At the HSE06 level, Mg on Hf's site next to Si on Hf's site in monoclinic HfO2 (space group P21/c) (in its lowest form at each charge) (remark: not checked against measurements) shows a change in formation energy at a hydrostatic volume change of -1.5% (charge -2, Fermi level at the valence band top) of 29 meV, a change in formation energy at a hydrostatic volume change of +1.5% (charge -2, Fermi level at the valence band top) of -7 meV, a change in formation energy at -2% biaxial strain in the (001) plane (charge -2, Fermi level at the valence band top) of -320 meV, a change in formation energy at +2% biaxial strain in the (001) plane (charge -2, Fermi level at the valence band top) of 157 meV, a change in formation energy at -1% strain under uniaxial stress along [100] (charge -2, Fermi level at the valence band top) of 11 meV and a change in formation energy at +1% strain under uniaxial stress along [100] (charge -2, Fermi level at the valence band top) of -9 meV.